| Formula | System | Functional | Remark | Result |
|---|---|---|---|---|
| loss of one O atom from adsorbed MoOF to the Mo(110) surface, leaving MoF* and O*, at a carbon precoverage of 8.9 atoms per nm² | 1.12 nm² cell | harmonic transition-state theory on rev-vdW-DF2 | this method missed its lab check on clean surfaces' barriers; the surface itself rearranges; the layer rearranges into a higher form than its reference, and a lower one may exist; an adsorbed state may be short-lived; the layer has a lower arrangement that the search missed; may include a further rebuilding of the surface | log₁₀ of the forward rate constant kf (s⁻¹) at 200 °C 10.5; log₁₀ of the forward rate constant kf (s⁻¹) at 300 °C 10.9; log₁₀ of the forward rate constant kf (s⁻¹) at 400 °C 11.2 |
| scission of surface-bound CCHC into surface-bound CHC and a carbon adatom on Ru(10-11) | - | harmonic transition-state theory on optB88-vdW//rev-vdW-DF2 | the same calculation in rev-vdW-DF2 missed its lab check on barriers | log₁₀ of the forward rate constant kf (s⁻¹) at 200 °C 10.0; log₁₀ of the forward rate constant kf (s⁻¹) at 300 °C 10.6; log₁₀ of the forward rate constant kf (s⁻¹) at 400 °C 11.0; 300 °C reverse rate constant per site at unit coverages, log10(k/s⁻¹) 3.2 |